First-principles data

Formula	Space group	Case	Functional	Electronic DOS in a window of about ±0.2 eV centered on the Fermi energy [states/eV per atom]
TaW2Mo	Cmm2	(010) surface, 11.3 Å film	PBE	0.670